Task: estimate the r²SCAN+rVV10 result for a (120)-oriented HgGa<sub>4</sub>As<sub>4</sub>S surface in I-4.
Answer: ionization potential 5.24 eV

Q: What does DFT (r2SCAN) give for Sc<sub>5</sub>Sn<sub>3</sub> in P6<sub>3</sub>/mcm?
A: The magnetization M is 0.00 μB/atom.